compound & system & theory & remark & result \\
\hline
reaction Rh(hfac)* → Rh(CF3C(O)CC(CF3)O)* + H* on Rh(211) & hfac: hexafluoroacetylacetonate & RPBE//rev-vdW-DF2 & - & activation barrier relative to the adsorbed reactant 1.55 eV \\
O vacancy in the vicinity of the a-Al$_{2}$O$_{3}$/a-HfO$_{2}$ interface & 5.2 Å into the amorphous HfO2 from interface 2, at a site bonded to 4 Hf & HISS & one site in one model; the same calculation in HSE06 missed its lab check & effective Hubbard correlation energy U of the defect at charge 0 1.13 eV; effective Hubbard correlation energy U of the defect at charge -1 0.34 eV \\